Simulation summary

MACE-MPA-0 (machine-learned potential) run on tetragonal MnZnTe2 in P-4m2, no. 115, +0.75% biaxial strain in the (001) plane finished: energy relative to the unstrained structure = 0.492 meV/atom, average in-plane stress (tensile positive) = 0.335 GPa